{"formula": "Ca5Sn2Sb", "sg": "I4/mcm", "xc": "DFT (r2SCAN)", "electrons per atom (filled shells, Sn 5s)": 1.6, "band centre from the valence band top (filled shells, Sn 5s) [eV]": -7.15, "electrons per atom (filled shells, Sn 5p)": 4.1, "band centre from the valence band top (filled shells, Sn 5p) [eV]": -1.66, "electrons per atom (filled shells, Sb 5s)": 1.8, "band centre from the valence band top (filled shells, Sb 5s) [eV]": -9.14}
{"formula": "Rb2PdSnBr6", "sg": "Fm-3m", "xc": "r2SCAN+rVV10", "computed band gap [eV]": 0.00}